First-principles data

Task: estimate the DFT (PBEsol) result for NbPO5 [P4/nmm] (started as P4/n).
Answer: calculated energy gap 3.27 eV

Q: What does GFN1-xTB (tight binding) give for hexagonal TiS (titanium monosulfide) [P-6m2] (+2% uniaxial strain along [0001], other dimensions held)?
A: The calculated energy gap is 0.00 eV.

Q: What does r2SCAN meta-GGA give for KF [Fm-3m]?
A: The calculated energy gap is 6.91 eV.
In experiments on it, the band gap is 10.9 eV (rocksalt, 80 K, direct, Γ15(3/2)-Γ1 interband threshold, optical absorption).

Q: What does GW (G0W0@PBE) give for zinc blende gallium nitride?
A: The calculated energy gap is 2.59 eV.
In experiments on it, the band gap is 3.3 eV (zincblende, extrapolated to 0 K).

Task: estimate the DFT (PBE) result for a two-dimensional (2D) nanosheet of ordered ReS0.5Se1.5.
Answer: calculated energy gap 0.00 eV

Task: estimate the HSE03 result for a sheet of ZrSSe (on the lattice of SnSSe).
Answer: calculated energy gap 1.39 eV

Q: What does HSEsol give for trigonal ZnMgAsF [P3m1] (at 6 GPa)?
A: The calculated energy gap is 1.54 eV.

Q: What does DFT (PBEsol) give for monoclinic AlB2N3 [Cc]?
A: The calculated energy gap is 3.19 eV.